lanthanum fluorosulfide (P6₃/mmc) | r2SCAN | density: 5.373 g/cm³ | mean distance to the nearest neighbour: 2.638 Å | lattice constant a: 4.170 Å | lattice constant c: 7.797 Å | shortest distance from La to another atom: 2.407 Å [measured: LaSF (tetragonal PbFCl type, P4/nmm): density 5.581 g/cm³ (X-ray density)]
InNaRb₂F₆ (Fm-3m) | HSE06 | density: 4.192 g/cm³ | mean distance to the nearest neighbour: 2.304 Å | lattice constant a: 8.750 Å | mean distance from the Na site to its 6 nearest neighbours: 2.296 Å [measured: a = 8.674 Å (cubic elpasolite)]
ordered CuTa₀.₂₅Nb₀.₇₅O₃ (C2) | HSE06 | density: 5.350 g/cm³ | mean distance to the nearest neighbour: 1.841 Å | lattice constant a: 9.560 Å | lattice constant b: 8.554 Å | lattice constant c: 6.880 Å | β of the conventional cell: 88.05 °
NiCu₃ (Fm-3m) | r2SCAN | density: 9.249 g/cm³ | mean distance to the nearest neighbour: 2.441 Å | lattice constant a: 5.636 Å | mean distance from the Ni site to its 8 nearest neighbours: 2.441 Å
WLuF₆ (Fm-3m) | r2SCAN | density: 5.424 g/cm³ | mean distance to the nearest neighbour: 2.050 Å | lattice constant a: 8.335 Å | mean distance from the Lu site to its 6 nearest neighbours: 2.128 Å
A15 vanadium-gallium (Pm-3n) | r2SCAN | density: 6.881 g/cm³ | mean distance to the nearest neighbour: 2.447 Å | lattice constant a: 4.754 Å | mean distance from the Ga site to its 12 nearest neighbours: 2.657 Å [measured: density 6.64 g/cm³ (x-ray lattice parameters), a = 4.819 Å (A15)]
Zn₆CdO₇ (R3m) | PBEsol | density: 5.947 g/cm³ | mean distance to the nearest neighbour: 1.974 Å | lattice constant a: 3.249 Å | lattice constant c: 56.52 Å | mean distance from the O site to its 4 nearest neighbours: 2.002 Å
La₂AsN (P4/mmm) | PBEsol | density: 6.401 g/cm³ | mean distance to the nearest neighbour: 2.871 Å | lattice constant a: 4.060 Å | lattice constant c: 5.772 Å | mean distance from the La site to its 6 nearest neighbours: 2.876 Å
In₄AlAs₂Bi₃ (Imm2) | r2SCAN | density: 6.371 g/cm³ | mean distance to the nearest neighbour: 2.748 Å | lattice constant a: 4.510 Å | lattice constant b: 4.544 Å | lattice constant c: 32.13 Å | mean distance from the Bi site to its 4 nearest neighbours: 2.857 Å
Ca₂Rb₂H₄ClF (I4/mmm) | r2SCAN | density: 2.533 g/cm³ | mean distance to the nearest neighbour: 2.495 Å | lattice constant a: 6.407 Å | lattice constant c: 9.888 Å | mean distance from the Ca site to its 5 nearest neighbours: 2.271 Å
BiScO₃ (R-3) | r2SCAN | density: 7.287 g/cm³ | mean distance to the nearest neighbour: 2.133 Å | lattice constant a: 5.714 Å | lattice constant c: 14.60 Å | mean distance from the Bi site to its 6 nearest neighbours: 2.369 Å
HfV3CN3 (Amm2) | r2SCAN | density: 8.361 g/cm³ | mean distance to the nearest neighbour: 2.065 Å | lattice constant a: 3.007 Å | lattice constant b: 5.970 Å | lattice constant c: 8.526 Å | mean distance from the V site to its 6 nearest neighbours: 2.112 Å